Calculated properties

HSE06 + spin-orbit coupling predicts that the In0.125Al0.3125Ga0.5625P/AlAs interface grown on GaAs(001) has a CBM of the second layer relative to the first layer of 0.0420 eV, a VBM of the first layer relative to the second layer of 0.0631 eV, a calculated band gap E_g of the first layer of 1.87 eV and a calculated band gap E_g of the second layer of 1.97 eV. HSE06 + spin-orbit coupling predicts that Hg0.5Cd0.5S/Cd0.125Mg0.875S0.9375Se0.0625 on Hg0.5Cd0.5S(110) has a CBM of the second layer relative to the first layer of 1.55 eV, a VBM of the first layer relative to the second layer of 0.797 eV, a calculated band gap E_g of the first layer of 1.16 eV and a calculated band gap E_g of the second layer of 3.51 eV.